DFT results

Formula  Symmetry  Functional  Remark  CBM effective mass [m₀]
MgCd3Te3S  Cm, no. 8  PBEsol  -  0.10
InScAl3N5  R3m  PBEsol  -  0.29
GaAlB2As2P2  Pm, no. 6  r2SCAN  -  0.43
Ag2PbGeCl6  R3  HISS  -  0.90
Sc2BiSbSe4Te2  Cm, no. 8  LDA  doubtful  0.78
Cs2LiInF6  P-3m1, no. 164  r2SCAN  -  0.59
In3PAsSb  P3m1  HISS  doubtful: the gap is so narrow that the bands may be inverted  0.05
FrRbCuAgTe2  C2/m  PBEsol  -  0.06
Li2TlBiO4  I-42m, no. 121  PBEsol  -  0.85
Ag2B2SeTe3  C2, no. 5  HSE06  -  0.28
MgHfGeO5  Cmc21  r2SCAN  -  0.51
ZnThN2  Pmmn, no. 59  TASK  -  0.30
strontium hexafluorozirconate  Fm-3m, no. 225  optB88-vdW  doubtful  3.63
CdSc4P4S  R3m, no. 160  r2SCAN  -  3.55
CaSc2O4  Fd-3m  r2SCAN  -  0.88
BiSbTe2Br2  Pm, no. 6  optB88-vdW  -  0.22
RbPSe3  Immm  SCAN+rVV10  doubtful  0.81
Ba5TeSe4  Immm, no. 71  SCAN+rVV10  doubtful  0.42
HfV2WO10  P4, no. 75  r2SCAN+rVV10  doubtful  1.35
BaMg3O4  Pm-3m  r2SCAN+D4  -  0.27
La2TaNbSe8  C2  r2SCAN  -  0.46
Fr2Rb6Te3Se  Fmm2, no. 42  MS0  -  0.33
As3PTe6  Cm, no. 8  mBEEF  doubtful  0.19
SrCaCd4Se6  C2, no. 5  r2SCAN  -  0.14